DFT results

When rutile MgF2 (space group P42/mnm) is calculated with PET-OMAD-S+D3(BJ) (machine-learned potential), the softest optical mode frequency at q = 0 (negative if unstable) is -47.49 1/cm.